Calculated properties

Q: What does PET-OMat-S (machine-learned potential) give for the (010) surface of TaWMo2Si8 (Cmm2) (3.9 Å film)?
A: The surface energy is 2.1 J/m2.

Q: What does GGA-PBE give for the neutral Cᵢ defect in WRuN₂ (P3m1) (32 atoms per supercell)?
A: The largest shift of a host atom is 0.524 Å.

Experimentally, AgCl (Fm-3m) has an electron affinity of 3 eV.
Task: estimate the r²SCAN result for rock-salt silver chloride(001) (thickness t = 16.9 Å).
Answer: electron affinity 4.2 eV

Q: What does GGA-PBEsol give for the In_{Ge} defect in ordered Sn₀.₂₅Ge₀.₂₅Si₀.₅O₂ (Cmmm) (site fraction 1/4)?
A: The substitution energy is 2.7 eV.

Q: What does GGA-PBEsol give for Al₂CTe(112̄0) (R3m) (thickness t = 16.3 Å)?
A: The surface energy is 0.3 J/m2.

Q: What does GGA-PBEsol give for the (100) surface of Co3Ag (Pmmn) (4.1 Å film)?
A: The mean distance to the nearest neighbour is 2.395 Å, the distance between the film's outermost nuclei is 2.791 Å and the shortest distance between two atoms is 2.316 Å.

Q: What does GGA-PBE give for scandium aluminate (ScAlO₃) (R3c)?
A: The elastic Debye temperature is 764.6 K.

Task: estimate the PBEsol+D3(BJ) result for a (001)-oriented surface of cuprostibite (dicopper antimonide) (thickness t = 18.4 Å) (remark: doubtful: it includes the strain energy of another functional's geometry).
Answer: surface energy 1.3 J/m2

Task: estimate the DFT-LDA result for 2H-copper indium oxide(112̄0) (thickness t = 8.4 Å).
Answer: ionization energy 5.1 eV

Task: estimate the DFT-LDA result for the Fe_{W} defect (site 1 of 4) in ordered WS₀.₂₅Se₁.₇₅ (P3m1) (site fraction 1/12) (remark: doubtful).
Answer: net spin moment of the cell 2 μB and largest spin moment on one atom 1.385 μB

Task: estimate the PET-OMAD-S (machine-learned potential) result for ordered Mg₀.₂₅Cd₀.₅Zn₀.₂₅S (P3m1).
Answer: volume 23 Å³/atom

Q: What does GFN1-xTB (tight binding) give for ordered Bi₄Te₀.₅Se₂.₅ (P2/m)?
A: The transverse speed of sound in a polycrystal is 1.839 km/s and the elastic Debye temperature is 201.6 K.

Q: What does PET-MAD-S 1.6 (machine-learned potential) give for ordered Hf₀.₇₅Zr₀.₂₅N(112̄0) (R3̄m) (thickness t = 4.8 Å)?
A: The surface energy is 2.9 J/m2.

Q: What does GGA-PBEsol give for the neutral C_{Si} defect (next to 2 C) in Si₃C (P4̄m2) (biaxial ε∥ = +1.2% on (001), 32 atoms/cell)?
A: The density of states within about 0.4 eV of the Fermi level is 0.141 states/eV per atom.

Task: estimate the GGA-PBEsol result for the neutral Ta_{Lu} defect (site 1 of 2) in ordered LuTa₀.₅Nb₀.₅O₄ (P2) (24 atoms per supercell).
Answer: net spin moment of the cell 2 μB and largest spin moment on one atom 0.684 μB

Task: estimate the r²SCAN result for ordered In₀.₆Al₀.₄P₀.₄As₀.₆(112̄0) (R3m) (thickness t = 4.1 Å).
Answer: mean distance to the nearest neighbour 2.420 Å, distance between the film's outermost nuclei 2.896 Å and shortest distance between two atoms 2.319 Å

Task: estimate the GGA-PBE result for BaCuP(112̄0) (P6₃/mmc) (thickness t = 4.1 Å) (remark: doubtful: it includes the strain energy of another functional's geometry).
Answer: surface energy 0.7 J/m2

Q: What does GGA-PBEsol give for RuCuAl(110) (F4̄3m) (thickness t = 4.0 Å)?
A: The work function is 4.3 eV.

Task: estimate the GGA-PBEsol result for the neutral Hᵢ defect in K₂PdC₂ (P3̄m1) (30 atoms per supercell).
Answer: net spin moment of the cell 0.999 μB and largest spin moment on one atom 0.358 μB

Q: What does BLYP give for wurtzite copper(I) chloride(101̄0) (thickness t = 6.6 Å)?
A: The electron affinity is 3.8 eV.

Task: estimate the PBE+D3(BJ) result for a two-dimensional crystal of InSbTe₃ (C2/m) (2-layer stack).
Answer: mean distance to the nearest neighbour 2.966 Å, height between the outermost atoms 17.18 Å and mean spacing of the layers 9.949 Å

Task: estimate the SevenNet-0 (machine-learned potential) result for ordered MgSnSi₀.₅Ge₀.₅O₅ (Cm).
Answer: formation energy -2.0 eV/atom

Task: estimate the GGA-PBE result for Zn₄SO₃ (P4̄3m).
Answer: formation energy -1.2 eV/atom

Q: What does GGA-PBEsol give for the (10-10) surface of BiPd (P63/mmc) (7.4 Å film)?
A: The work function is 4.4 eV.